Relaxed structures from a DFT study of these cases:
- an O vacancy with added Cl near the interface of SiO2 on the polar faces of GaN
- an O vacancy near the interface of SiO2 on the polar faces of GaN

They can include metastable forms and reference structures, such as a clean host or a free molecule. Learned potentials proposed many of the starting structures, and made any amorphous part.

A periodic cell (ClGa79H6N75O72Si33, net moment 1 μB), relaxed in r2SCAN:
266
Lattice="11.4786 0 0 -0.4415 11.4701 0 0.483 -0.349 25.1699" pbc="T T T"
N 2.292 8.865 0.419
N 8.455 7.217 0.494
N 4.593 11.129 0.58
N 9.382 4.193 0.679
N 6.25 4.894 0.723
N 3.223 5.746 0.687
N 0.115 6.487 0.697
N 5.409 8.03 0.659
N 1.881 0.471 0.841
N 1.01 3.478 0.832
N 10.705 9.574 0.81
N 7.721 10.37 0.824
N 10.315 1.201 0.891
N 7.2 1.938 0.876
N 4.112 2.737 0.949
Ga 8.017 5.442 1.249
Ga 1.879 7.072 1.241
Ga 10.254 7.746 1.235
Ga 4.07 9.363 1.192
Ga 3.716 0.896 1.327
Ga 11.122 4.747 1.347
Ga 4.998 6.217 1.343
Ga 7.196 8.564 1.305
Ga 1.022 10.102 1.312
Ga 6.757 0.127 1.365
Ga 8.978 2.443 1.422
Ga 2.764 4.009 1.414
Ga 0.562 1.716 1.493
Ga 5.884 3.197 1.504
Ga 9.454 10.901 1.478
N 8.07 5.495 3.235
N 1.905 7.052 3.219
N 10.26 7.783 3.223
N 4.096 9.325 3.189
N 6.761 0.129 3.325
N 3.682 0.898 3.308
N 2.773 3.982 3.347
N 11.153 4.726 3.306
N 4.994 6.259 3.281
N 7.198 8.542 3.254
N 1.025 10.078 3.267
N 0.588 1.683 3.41
N 8.962 2.441 3.373
N 5.879 3.193 3.416
N 9.426 10.852 3.4
Ga 3.223 5.776 3.918
Ga 0.13 6.528 3.879
Ga 8.516 7.262 3.908
Ga 5.419 8.054 3.889
Ga 2.356 8.82 3.903
Ga 10.748 9.546 3.933
Ga 7.644 10.321 3.95
Ga 4.55 11.087 3.93
Ga 1.92 0.383 3.952
Ga 10.295 1.174 4.016
Ga 7.203 1.907 3.996
Ga 4.095 2.684 3.979
Ga 1.01 3.478 3.984
Ga 9.383 4.239 3.953
Ga 6.324 5 3.954
N 0.148 6.522 5.849
N 1.909 0.382 5.907
N 7.204 1.917 5.934
N 4.101 2.691 5.928
N 1.016 3.454 5.918
N 9.389 4.229 5.908
N 6.323 4.994 5.897
N 3.241 5.76 5.86
N 8.527 7.264 5.866
N 5.438 8.043 5.852
N 2.365 8.826 5.859
N 10.762 9.557 5.889
N 7.655 10.319 5.904
N 4.561 11.092 5.887
N 10.304 1.156 5.964
Ga 6.768 0.126 6.536
Ga 3.672 0.891 6.535
Ga 5.881 3.212 6.541
Ga 2.778 3.993 6.528
Ga 11.169 4.735 6.502
Ga 4.999 6.262 6.533
Ga 1.929 7.039 6.482
Ga 10.288 7.783 6.508
Ga 7.202 8.532 6.522
Ga 4.13 9.31 6.534
Ga 9.431 10.816 6.539
Ga 0.607 1.665 6.563
Ga 8.967 2.436 6.552
Ga 8.068 5.501 6.565
Ga 1.04 10.075 6.555
N 11.171 4.721 8.442
N 1.963 7.045 8.409
N 6.788 0.132 8.481
N 3.669 0.896 8.483
N 0.62 1.659 8.537
N 8.974 2.418 8.503
N 5.882 3.21 8.493
N 2.759 4.001 8.467
N 8.055 5.488 8.529
N 5.011 6.241 8.481
N 10.29 7.782 8.462
N 7.219 8.521 8.47
N 4.157 9.311 8.482
N 1.051 10.081 8.533
N 9.455 10.797 8.505
Ga 0.199 6.523 8.979
Ga 10.312 1.132 9.074
Ga 7.189 1.921 9.126
Ga 4.083 2.715 9.051
Ga 1.015 3.476 9.131
Ga 9.41 4.222 9.096
Ga 2.397 8.794 9.14
Ga 7.657 10.301 9.096
Ga 4.574 11.109 9.11
Ga 1.944 0.384 9.202
Ga 6.283 4.976 9.224
Ga 3.248 5.768 9.151
Ga 8.534 7.267 9.158
Ga 5.465 8.005 9.151
Ga 10.788 9.519 9.168
N 0.268 6.53 10.848
N 4.027 2.754 10.941
N 10.307 1.089 11.04
N 9.412 4.204 11.031
N 7.685 10.289 11.029
N 4.588 11.163 11.04
N 7.184 1.936 11.091
N 0.955 3.483 11.132
N 3.262 5.763 11.075
N 8.556 7.237 11.139
N 5.5 7.981 11.079
N 2.441 8.805 11.066
N 6.247 4.939 11.249
N 10.823 9.472 11.216
N 1.965 0.41 11.277
Ga 8.962 2.429 11.6
Ga 11.148 4.863 11.579
Ga 10.385 7.584 11.638
Ga 9.437 10.752 11.558
Ga 6.812 0.134 11.711
Ga 3.811 1.019 11.697
Ga 0.564 1.681 11.662
Ga 5.758 3.107 11.725
Ga 8.051 5.429 11.745
Ga 4.207 9.327 11.656
Ga 2.771 4.016 11.769
Ga 1.951 7.022 11.764
Ga 7.228 8.519 11.792
Ga 4.941 6.296 11.937
Ga 1.164 10.009 11.868
O 10.671 6.043 13.059
O 4.936 2.028 13.211
H 2.712 3.932 13.294
H 1.737 6.948 13.275
O 9.196 2.238 13.417
O 4.636 9.542 13.377
O 7.013 -0.1 13.48
O 8.235 5.26 13.535
O 7.177 8.789 13.604
O 1.415 9.787 13.642
O 4.76 6.476 13.768
Si 6.073 9.917 14.029
Cl 9.719 10.837 14.01
Si 10.389 1.445 14.058
Si 9.616 5.641 14.244
Si 4.975 2.417 14.816
O 6.092 3.614 14.901
Si 2.26 9.525 14.986
O 10.158 4.396 15.115
Si 3.943 6.771 15.135
O 3.076 8.131 15.083
O 9.557 6.948 15.206
O 3.522 2.948 15.303
O 3.192 10.83 15.264
O 2.885 5.539 15.354
O 10.778 1.852 15.539
O 5.76 10.121 15.615
O 5.395 1.193 15.773
O 1.033 3.702 15.804
Si 2.593 4.091 15.973
O 7.383 5.835 15.996
Si 10.971 3.409 16.084
Si 4.559 11.111 16.078
Si 6.797 4.315 16.184
O 1.227 9.478 16.227
Si 8.482 6.98 16.411
O 4.835 6.837 16.541
O 7.936 3.312 16.747
O 8.073 8.53 16.677
O 10.321 9.969 16.982
O 5.65 4.48 17.32
Si 0.35 9.63 17.533
O 10.375 3.414 17.59
O 2.788 4.109 17.555
Si 8.837 9.659 17.562
O 4.276 10.856 17.634
O 7.91 10.978 17.743
O 9.126 6.48 17.819
Si 5.297 5.983 17.858
Si 8.82 3.235 18.111
O 0.389 8.238 18.384
O 0.899 10.844 18.487
O 6.634 6.488 18.674
O 8.603 1.837 18.873
Si 2.788 4.915 18.939
O 4.109 5.863 18.951
Si 8.161 6.02 19.049
Si 4.862 -0.087 19.144
Si 7.955 0.369 19.084
O 8.346 4.406 19.128
O 1.485 5.865 19.111
O 9.171 9.166 19.069
O 6.378 0.436 19.323
O 3.93 1.228 19.331
Si 0.981 7.331 19.592
Si 1.159 -0.108 20.025
O 2.841 3.727 20.021
O 4.018 10.115 20.091
O 2.268 8.084 20.213
O 1.582 1.438 20.291
Si 3.054 2.159 20.335
O 8.636 6.666 20.442
Si 9.383 10.107 20.382
O 8.116 11.108 20.41
O 10.649 11.107 20.39
O 11.272 7.092 20.689
Si 2.835 9.411 20.951
O 1.624 10.484 21.034
Si 9.807 7.371 21.31
O 9.554 8.965 21.499
O 3.887 2.223 21.718
O 5.347 0.072 22.312
O 3.213 8.956 22.47
Si 4.81 1.494 22.808
O 9.67 6.752 22.825
O 5.728 8.972 23.369
O 4.93 4.497 23.466
O 11.068 4.581 23.514
O 2.33 5.053 23.529
O 1.103 7.651 23.499
O 9.773 2.228 23.596
O 6.028 2.254 23.572
O 8.366 4.417 23.608
O 6.974 6.573 23.63
O 1.123 1.205 23.716
O 7.787 -0.241 23.78
O 4.273 6.927 23.776
O 8.319 8.645 23.808
Si 2.263 8.711 23.779
Ga 5.598 10.712 23.75
O 9.912 10.662 23.804
Ga 6.605 4.019 23.947
Ga 0.759 5.895 23.905
Si 8.527 7.059 23.928
O 1.6 10.205 23.869
O 3.701 1.01 23.959
Si 9.792 3.768 24.024
Ga 10.857 0.902 24.089
Si 3.779 5.395 24.059
Si 5.734 7.573 24.057
Si 8.446 10.179 24.224
Si 2.298 0.279 24.253
H 7.658 1.558 25.02
H 1.498 3.07 24.979
H 11.138 9.348 24.963
H 4.687 2.414 25.105

A periodic cell (ClGa79H6N75O72Si33, charge +1), relaxed in r2SCAN:
266
Lattice="11.4786 0 0 -0.4415 11.4701 0 0.483 -0.349 25.1699" pbc="T T T"
N 2.313 8.847 0.428
N 8.47 7.198 0.503
N 4.606 11.114 0.602
N 9.393 4.18 0.697
N 6.261 4.878 0.741
N 3.234 5.73 0.71
N 0.129 6.478 0.713
N 5.421 8.008 0.68
N 1.9 0.46 0.842
N 1.02 3.465 0.846
N 10.72 9.561 0.824
N 7.732 10.353 0.847
N 10.325 1.186 0.907
N 7.21 1.922 0.897
N 4.122 2.72 0.964
Ga 10.263 7.732 1.243
Ga 4.083 9.345 1.204
Ga 3.729 0.88 1.341
Ga 8.026 5.429 1.258
Ga 1.892 7.06 1.252
Ga 7.209 8.545 1.315
Ga 1.041 10.087 1.307
Ga 6.769 0.111 1.382
Ga 8.989 2.429 1.433
Ga 2.774 3.993 1.428
Ga 11.133 4.736 1.356
Ga 5.009 6.199 1.36
Ga 0.575 1.7 1.495
Ga 5.893 3.183 1.518
Ga 9.466 10.887 1.49
N 1.909 7.038 3.241
N 10.261 7.769 3.239
N 4.102 9.309 3.21
N 6.765 0.114 3.349
N 3.688 0.883 3.328
N 11.156 4.713 3.32
N 8.072 5.484 3.254
N 4.998 6.246 3.305
N 7.201 8.528 3.276
N 1.031 10.063 3.278
N 0.592 1.669 3.421
N 8.965 2.428 3.39
N 5.883 3.182 3.436
N 2.776 3.968 3.366
N 9.429 10.838 3.42
Ga 3.227 5.763 3.932
Ga 0.131 6.514 3.888
Ga 8.518 7.249 3.922
Ga 5.422 8.039 3.904
Ga 2.36 8.806 3.914
Ga 10.752 9.531 3.937
Ga 4.554 11.069 3.943
Ga 1.922 0.37 3.956
Ga 10.299 1.162 4.021
Ga 7.206 1.894 4.006
Ga 4.097 2.672 3.988
Ga 1.011 3.465 3.991
Ga 9.385 4.229 3.961
Ga 6.328 4.989 3.971
Ga 7.648 10.305 3.965
N 1.905 0.37 5.921
N 4.097 2.679 5.945
N 1.01 3.444 5.932
N 9.382 4.221 5.923
N 6.319 4.987 5.926
N 3.242 5.748 5.884
N 0.139 6.507 5.868
N 8.518 7.253 5.893
N 5.434 8.031 5.883
N 2.364 8.81 5.884
N 10.755 9.543 5.905
N 7.649 10.306 5.936
N 4.557 11.073 5.913
N 10.299 1.145 5.981
N 7.196 1.905 5.952
Ga 6.761 0.119 6.547
Ga 3.669 0.88 6.534
Ga 5.875 3.203 6.548
Ga 2.77 3.979 6.535
Ga 11.159 4.719 6.517
Ga 1.918 7.019 6.487
Ga 10.281 7.768 6.518
Ga 7.196 8.517 6.542
Ga 1.032 10.062 6.548
Ga 9.428 10.807 6.545
Ga 0.603 1.656 6.566
Ga 8.96 2.431 6.554
Ga 8.066 5.488 6.587
Ga 4.996 6.254 6.558
Ga 4.127 9.293 6.553
N 1.94 7.017 8.422
N 6.765 0.129 8.512
N 3.666 0.884 8.491
N 0.612 1.647 8.548
N 8.956 2.417 8.506
N 5.869 3.207 8.505
N 2.746 3.989 8.48
N 11.151 4.7 8.466
N 5.003 6.245 8.53
N 10.271 7.768 8.484
N 7.202 8.51 8.514
N 4.145 9.292 8.54
N 1.035 10.066 8.535
N 9.442 10.792 8.534
N 8.05 5.479 8.564
Ga 0.173 6.498 8.994
Ga 10.293 1.148 9.069
Ga 7.182 1.93 9.136
Ga 4.073 2.708 9.051
Ga 1.003 3.464 9.146
Ga 9.394 4.201 9.137
Ga 2.354 8.764 9.114
Ga 7.637 10.297 9.092
Ga 4.553 11.108 9.111
Ga 1.94 0.369 9.191
Ga 6.278 4.962 9.242
Ga 3.231 5.75 9.165
Ga 8.522 7.255 9.195
Ga 5.467 7.994 9.195
Ga 10.777 9.501 9.156
N 4.015 2.742 10.939
N 0.228 6.509 10.865
N 10.289 1.11 11.037
N 7.668 10.306 11.043
N 7.162 1.937 11.097
N 9.383 4.174 11.087
N 3.239 5.75 11.092
N 2.382 8.77 11.062
N 4.548 11.124 11.113
N 1.975 0.383 11.226
N 0.934 3.457 11.157
N 8.517 7.246 11.185
N 5.484 8.018 11.233
N 6.23 4.937 11.267
N 10.802 9.461 11.263
Ga 9.447 10.771 11.425
Ga 4.13 9.31 11.468
Ga 0.562 1.636 11.621
Ga 11.122 4.838 11.612
Ga 6.795 0.139 11.676
Ga 3.775 1.034 11.725
Ga 8.944 2.399 11.7
Ga 5.738 3.105 11.742
Ga 10.355 7.561 11.691
Ga 2.75 3.992 11.781
Ga 8.031 5.421 11.785
Ga 1.905 6.978 11.777
Ga 7.256 8.573 11.884
Ga 1.134 10.017 11.872
Ga 4.913 6.24 11.973
O 10.633 6.052 13.075
O 4.888 2.073 13.224
H 2.708 3.898 13.304
H 1.682 6.926 13.283
O 6.766 -0.051 13.44
O 9.044 2.08 13.493
O 8.202 5.272 13.576
O 1.517 9.765 13.617
O 7.453 9.002 13.656
Cl 0.239 0.703 13.814
O 4.745 6.358 13.795
Si 9.597 5.631 14.279
Si 7.109 10.402 14.397
Si 9.687 1.134 14.576
Si 4.934 2.455 14.835
O 8.559 11.167 14.771
O 6.026 3.672 14.929
O 3.1 8.057 14.921
Si 2.389 9.503 14.937
O 3.583 10.62 14.944
O 10.166 4.372 15.093
Si 3.863 6.648 15.126
O 3.461 2.906 15.342
O 2.742 5.459 15.312
O 9.557 6.921 15.256
O 5.42 1.217 15.742
O 6.132 10.287 15.69
O 0.924 3.45 15.843
O 10.232 1.859 15.884
Si 2.452 4.009 15.98
O 7.311 5.922 16.014
Si 4.747 11.095 15.979
Si 10.821 3.37 16.168
Si 6.745 4.387 16.204
O 1.505 9.649 16.268
Si 8.467 7.015 16.443
O 4.704 6.788 16.54
O 8.168 8.6 16.675
O 7.902 3.409 16.763
O 10.487 9.938 16.86
O 5.608 4.504 17.355
O 2.666 4.141 17.548
Si 0.486 9.634 17.502
Si 9.013 9.719 17.513
O 4.249 10.814 17.485
O 10.304 3.622 17.689
O 8.121 11.062 17.695
Si 5.217 5.997 17.883
O 9.048 6.506 17.866
Si 8.749 3.335 18.161
O 0.514 8.188 18.253
O 0.915 10.813 18.544
O 6.539 6.564 18.678
O 8.539 1.91 18.871
Si 4.874 -0.148 19.019
Si 8.004 0.391 19.016
Si 2.733 4.9 18.958
O 4.03 5.878 18.964
O 9.37 9.259 19.028
O 6.414 0.315 19.147
Si 8.055 6.081 19.087
O 8.202 4.466 19.188
O 1.426 5.825 19.198
O 3.982 1.19 19.255
Si 0.965 7.335 19.566
O 2.901 3.692 19.995
O 4.019 10.075 19.995
Si 1.201 -0.105 20.072
O 2.24 8.089 20.209
O 1.651 1.434 20.282
Si 3.134 2.125 20.29
Si 9.43 10.169 20.381
O 8.15 11.149 20.354
O 8.542 6.754 20.458
O 10.698 11.159 20.491
O 11.197 7.19 20.611
Si 2.864 9.398 20.93
O 1.686 10.5 21.07
Si 9.754 7.431 21.295
O 9.487 9.019 21.501
O 3.985 2.191 21.658
O 5.366 0.032 22.324
O 3.25 8.924 22.443
Si 4.85 1.47 22.798
O 9.667 6.771 22.798
O 5.732 8.953 23.401
O 4.937 4.463 23.497
O 11.07 4.59 23.532
O 1.137 7.636 23.496
O 6.066 2.228 23.571
O 9.789 2.22 23.615
O 8.381 4.419 23.63
O 2.34 5.025 23.555
O 6.981 6.551 23.643
O 1.132 1.18 23.726
O 7.804 -0.255 23.802
O 4.282 6.903 23.793
O 8.319 8.625 23.838
Si 2.306 8.691 23.762
O 9.928 10.64 23.834
Ga 5.616 10.694 23.77
O 3.713 1.028 23.94
Ga 0.778 5.889 23.917
Si 8.537 7.037 23.929
O 1.658 10.189 23.87
Si 9.806 3.761 24.039
Ga 6.621 3.997 23.955
Ga 10.868 0.885 24.098
Si 3.79 5.371 24.08
Si 5.744 7.55 24.076
Si 2.326 0.27 24.248
Si 8.459 10.159 24.243
H 7.664 1.54 25.04
H 1.512 3.062 24.992
H 11.146 9.337 24.977
H 4.687 2.395 25.118

A periodic cell (ClGa79H6N75O72Si33, net moment 1 μB), relaxed in r2SCAN:
266
Lattice="11.4786 0 0 -0.4415 11.4701 0 0.483 -0.349 25.1699" pbc="T T T"
N 2.312 8.862 0.416
N 8.469 7.214 0.499
N 4.609 11.13 0.586
N 9.395 4.194 0.685
N 6.264 4.894 0.726
N 3.237 5.746 0.697
N 0.129 6.49 0.703
N 5.423 8.028 0.666
N 1.901 0.475 0.835
N 1.024 3.481 0.836
N 10.722 9.576 0.813
N 7.736 10.372 0.833
N 10.329 1.201 0.895
N 7.214 1.939 0.881
N 4.128 2.737 0.95
Ga 1.894 7.074 1.245
Ga 10.267 7.748 1.241
Ga 4.085 9.363 1.197
Ga 3.733 0.897 1.334
Ga 8.029 5.443 1.256
Ga 7.211 8.564 1.311
Ga 1.042 10.102 1.305
Ga 6.772 0.129 1.373
Ga 8.993 2.444 1.428
Ga 2.779 4.009 1.421
Ga 11.136 4.749 1.352
Ga 5.013 6.216 1.35
Ga 0.578 1.717 1.491
Ga 5.898 3.2 1.51
Ga 9.469 10.902 1.485
N 8.081 5.501 3.244
N 1.918 7.054 3.225
N 10.27 7.785 3.229
N 4.112 9.327 3.194
N 6.776 0.132 3.332
N 3.698 0.9 3.313
N 11.165 4.729 3.31
N 5.01 6.263 3.289
N 7.213 8.546 3.262
N 1.04 10.08 3.266
N 0.602 1.687 3.41
N 8.975 2.445 3.379
N 5.894 3.199 3.422
N 2.786 3.985 3.353
N 9.439 10.856 3.408
Ga 3.24 5.782 3.925
Ga 0.142 6.532 3.884
Ga 8.527 7.267 3.922
Ga 5.435 8.057 3.899
Ga 2.371 8.823 3.906
Ga 10.762 9.549 3.935
Ga 4.566 11.087 3.937
Ga 1.933 0.387 3.951
Ga 10.31 1.179 4.019
Ga 7.216 1.909 4.003
Ga 4.109 2.687 3.982
Ga 1.022 3.482 3.988
Ga 9.394 4.246 3.958
Ga 6.337 5.006 3.969
Ga 7.658 10.323 3.962
N 1.923 0.387 5.908
N 7.212 1.92 5.941
N 4.116 2.696 5.929
N 1.027 3.463 5.924
N 9.397 4.24 5.912
N 6.336 5.006 5.915
N 3.262 5.769 5.868
N 0.156 6.526 5.854
N 8.532 7.273 5.885
N 5.458 8.05 5.863
N 2.382 8.827 5.861
N 10.773 9.56 5.891
N 7.667 10.324 5.919
N 4.578 11.091 5.893
N 10.317 1.166 5.97
Ga 3.692 0.893 6.529
Ga 5.894 3.221 6.546
Ga 2.794 4.001 6.523
Ga 11.174 4.742 6.51
Ga 1.938 7.04 6.484
Ga 10.297 7.788 6.517
Ga 4.148 9.309 6.545
Ga 1.054 10.075 6.546
Ga 9.444 10.823 6.543
Ga 6.781 0.13 6.554
Ga 0.622 1.672 6.563
Ga 8.974 2.449 6.551
Ga 8.082 5.51 6.589
Ga 5.017 6.28 6.559
Ga 7.212 8.542 6.555
N 1.966 7.037 8.407
N 6.797 0.137 8.505
N 3.695 0.896 8.473
N 0.637 1.669 8.547
N 8.973 2.437 8.495
N 5.892 3.226 8.495
N 2.778 4.011 8.46
N 11.168 4.726 8.452
N 5.032 6.276 8.516
N 10.292 7.787 8.47
N 7.226 8.543 8.515
N 4.174 9.305 8.492
N 1.066 10.076 8.515
N 9.472 10.813 8.51
N 8.072 5.5 8.56
Ga 4.096 2.719 9.043
Ga 0.201 6.528 8.989
Ga 10.304 1.159 9.058
Ga 7.196 1.938 9.133
Ga 1.034 3.504 9.111
Ga 9.414 4.218 9.137
Ga 2.413 8.786 9.133
Ga 7.684 10.323 9.126
Ga 4.577 11.093 9.13
Ga 1.976 0.369 9.164
Ga 6.294 4.989 9.239
Ga 3.263 5.777 9.153
Ga 8.539 7.283 9.194
Ga 5.477 8.038 9.236
Ga 10.802 9.524 9.159
N 4.033 2.756 10.927
N 0.258 6.521 10.859
N 10.322 1.147 11.016
N 2.441 8.777 11.038
N 7.186 1.949 11.09
N 0.974 3.501 11.124
N 9.409 4.186 11.088
N 3.28 5.767 11.072
N 7.743 10.347 11.078
N 4.575 11.137 11.062
N 1.995 0.391 11.24
N 8.552 7.268 11.184
N 5.529 8.035 11.207
N 10.839 9.472 11.191
N 6.253 4.95 11.258
Ga 0.612 1.673 11.442
Ga 11.146 4.863 11.605
Ga 9.526 10.809 11.563
Ga 6.797 0.138 11.659
Ga 3.827 1.026 11.698
Ga 8.961 2.407 11.699
Ga 5.761 3.117 11.722
Ga 10.39 7.594 11.655
Ga 2.792 4.022 11.765
Ga 8.051 5.445 11.767
Ga 1.954 7.015 11.756
Ga 1.184 9.982 11.827
Ga 7.268 8.602 11.881
Ga 4.161 9.338 11.867
Ga 4.949 6.297 11.955
O 10.665 6.043 13.083
O 4.894 2.074 13.204
H 2.719 3.925 13.287
H 1.74 6.878 13.26
O 6.651 -0.087 13.42
O 8.965 2.003 13.485
O 8.211 5.287 13.56
O 1.411 9.653 13.599
Cl 11.118 -0.089 13.718
O 7.467 9.037 13.667
O 4.741 6.377 13.792
Si 9.611 5.62 14.263
Si 6.934 10.371 14.422
Si 9.515 1.033 14.601
Si 4.932 2.42 14.813
O 6.04 3.621 14.926
Si 2.288 9.464 14.926
O 3.091 8.067 15.011
O 3.355 10.696 15.008
O 10.137 4.333 15.073
Si 3.871 6.656 15.128
O 8.194 11.253 15.059
O 3.47 2.896 15.324
O 2.756 5.458 15.322
O 9.561 6.891 15.269
O 5.88 10.131 15.634
O 5.383 1.169 15.727
O 10.334 1.786 15.747
O 0.933 3.447 15.779
Si 2.459 3.998 15.952
O 7.329 5.843 16.029
Si 4.598 11.067 15.977
Si 10.834 3.306 16.094
Si 6.752 4.316 16.208
O 1.352 9.567 16.235
Si 8.459 6.962 16.444
O 4.731 6.742 16.545
O 8.091 8.532 16.681
O 7.898 3.316 16.757
O 10.371 9.932 16.9
O 5.614 4.439 17.359
O 2.644 4.093 17.532
Si 0.387 9.619 17.497
Si 8.896 9.668 17.529
O 4.178 10.822 17.514
O 10.315 3.503 17.631
O 7.965 10.975 17.746
Si 5.223 5.935 17.88
O 9.057 6.473 17.869
Si 8.769 3.253 18.14
O 0.429 8.195 18.292
O 0.857 10.815 18.511
O 6.545 6.481 18.695
O 8.543 1.842 18.879
Si 2.701 4.872 18.93
Si 4.808 -0.134 19.036
O 4.024 5.815 18.953
O 9.258 9.197 19.042
Si 7.929 0.353 19.057
O 1.406 5.821 19.139
Si 8.072 6.017 19.083
O 6.338 0.353 19.205
O 8.249 4.402 19.163
O 3.904 1.197 19.255
Si 0.94 7.315 19.558
Si 1.133 -0.136 20.05
O 2.805 3.677 19.996
O 3.961 10.089 20.012
O 2.233 8.05 20.19
O 1.59 1.397 20.311
Si 3.061 2.116 20.301
Si 9.363 10.123 20.378
O 8.075 11.098 20.392
O 10.622 11.13 20.441
O 8.554 6.68 20.465
O 11.201 7.14 20.633
Si 2.812 9.377 20.919
O 1.592 10.434 21.041
Si 9.752 7.389 21.297
O 9.479 8.977 21.497
O 3.939 2.193 21.654
O 5.353 0.046 22.313
O 3.221 8.922 22.43
Si 4.834 1.485 22.783
O 9.665 6.761 22.813
O 5.726 8.968 23.381
O 6.055 2.247 23.541
O 4.934 4.48 23.482
O 11.074 4.593 23.519
O 2.338 5.052 23.541
O 1.115 7.655 23.5
O 9.791 2.23 23.602
O 8.378 4.418 23.614
O 6.981 6.567 23.636
O 1.133 1.196 23.715
O 7.802 -0.243 23.784
O 4.284 6.919 23.781
O 8.318 8.64 23.827
Si 2.291 8.704 23.761
Ga 5.613 10.71 23.758
O 9.926 10.655 23.811
O 3.71 1.043 23.937
Ga 6.617 4.01 23.946
Ga 0.77 5.901 23.912
Si 8.534 7.053 23.933
O 1.656 10.208 23.857
Si 9.805 3.77 24.03
Ga 10.869 0.897 24.092
Si 3.789 5.389 24.07
Si 5.744 7.569 24.065
Si 2.324 0.286 24.246
Si 8.459 10.176 24.232
H 7.674 1.558 25.025
H 1.515 3.076 24.982
H 11.148 9.348 24.966
H 4.692 2.411 25.105
